When the reaction [C4H7O]* + Mo(PhEt)2 → [C4H7O]Mo(PhEt)* + PhEt (Mo(PhEt)2 = bis(ethylbenzene)molybdenum) at a full inhibitor layer of butanal (bound by butanal → C4H7O* + ½ H2; 4.0 per nm²) on W(110) (clean surface) (cell footprint 1.48 nm², gas pressure set to 10 Pa) is calculated with transition-state theory on r2SCAN+rVV10 (remark: not checked against measurements; a structure isn't fully relaxed; from a constrained structure, not a true saddle; with estimated vibrations), the log10 of the prefactor of the reaction from the adsorbed state in s⁻¹ at 250 °C is 11.6 and the log10 k$_{fwd}$ (k$_{fwd}$ in s⁻¹, adsorbed reactant) at 250 °C is -6.2.
When the reaction O-H* + Ru(C6H6)(chd) → O-Ru(chd)(C6H6·H)* (Ru(C6H6)(chd) = (benzene)(1,3-cyclohexadiene)ruthenium) on amorphous SiO2 with 4.1 OH per nm² (1.45 nm² cell, gas at 10 Pa) is calculated with transition-state theory on r2SCAN+rVV10 (remark: this method missed its lab check on sticking probabilities; a lower path may exist; one patch of a glass that a learned potential made; the slab has a lower form; with estimated vibrations), the log10 of the prefactor of the reaction from the adsorbed state in s⁻¹ at 250 °C is 12.5 and the log10 k$_{fwd}$ (k$_{fwd}$ in s⁻¹, adsorbed reactant) at 250 °C is -4.1.
When the reaction RuO4 → RuO4* (in which the surface's Si-N bond parts) at a full inhibitor layer of HCOOH (bound by HCOOH + NH2* → CHO2* + NH3; 4.3 per nm²) on amorphous Si3N4 with 4.3 NH2 and 4.3 NH per nm² (1.16 nm² cell, gas at 10 Pa) is calculated with transition-state theory on r2SCAN+rVV10 (remark: not checked against measurements; from a constrained structure, not a true saddle; its edge-sharing tetrahedra may be unusually reactive; one patch of a glass that a learned potential made; other bonds change too; the slab has a lower form; with estimated vibrations), the log10 of the prefactor of the reaction from the adsorbed state in s⁻¹ at 250 °C is 12.3 and the log10 k$_{fwd}$ (k$_{fwd}$ in s⁻¹, adsorbed reactant) at 250 °C is -21.7.
We ran transition-state theory on r2SCAN+rVV10 on the reaction [C4H9N]H* + HfCp(NMe2)3 → [C4H9N]Hf(C5H5)(NMe2)2* + HNMe2 (HfCp(NMe2)3 = (cyclopentadienyl)tris(dimethylamido)hafnium) at a full inhibitor layer of butylamine (bound by BuNH2 → C4H10N* + ½ H2; 2.5 per nm²) on Ru(0001) (clean surface) (cell footprint 1.57 nm², gas pressure set to 10 Pa) (remark: not checked against measurements; an unconfirmed saddle; with estimated vibrations) and found that its log10 of the prefactor of the reaction from the adsorbed state in s⁻¹ at 250 °C is 8.4 and its log10 k$_{fwd}$ (k$_{fwd}$ in s⁻¹, adsorbed reactant) at 250 °C is -3.0.
We ran transition-state theory on r2SCAN+rVV10 on the reaction O-[C5H15N2Si]* + MoO2Cl2 → O-MoOCl2(O[C5H15N2Si])* at a full inhibitor layer of tris(dimethylamino)(methyl)silane (bound by SiMe(NMe2)3 + H* → SiC5H15N2* + C2H7N; 1.8 per nm²) on amorphous Al$_2$O$_3$ film surface with an areal OH density of 7.2/nm² (cell footprint 1.11 nm², gas pressure set to 10 Pa) (remark: not checked against measurements; one patch of a glass that a learned potential made; other bonds change too; the slab has a lower form; with estimated vibrations) and found that its log10 of the prefactor of the reaction from the adsorbed state in s⁻¹ at 400 °C is 13.2 and its log10 k$_{fwd}$ (k$_{fwd}$ in s⁻¹, adsorbed reactant) at 400 °C is 3.1.
When the reaction Mo(NtBu)2(NMe2)2 → Mo(NtBu)2(NMe2)* + NMe2* (Mo(NtBu)2(NMe2)2 = bis(tert-butylimido)bis(dimethylamido)molybdenum) at a full inhibitor layer of trimethoxy(propyl)silane (bound by Si(nPr)(OMe)3 → SiC5H13O2* + CH3O*; 1.7 per nm²) on bare TiN(100) (1.78 nm² cell, gas at 10 Pa) is calculated with transition-state theory on r2SCAN+rVV10 (remark: not checked against measurements; its electronic state is in doubt; with estimated vibrations), the log10 of the prefactor of the reaction from the adsorbed state in s⁻¹ at 250 °C is 8.6 and the log10 k$_{fwd}$ (k$_{fwd}$ in s⁻¹, adsorbed reactant) at 250 °C is -10.7.